Calculated properties

Crystal & Symmetry & Theory & ε(0) \\
\hline
RuZnSbO6 & P42nm & r2SCAN and HSE06 & 20.4 \\